When Pt2 Sb1 Ti2 Tl1 [I-42d] is calculated with DFT-r2SCAN, the calculated energy band gap is 0.88 eV.